Simulation summary

At the AM05 level, NaCu₂ [Fd3̄m] shows a bulk modulus K of 67 GPa.